fluorite-type CoSi2 in Fm-3m
functional: revPBE
theoretical band-gap energy: 0.00 eV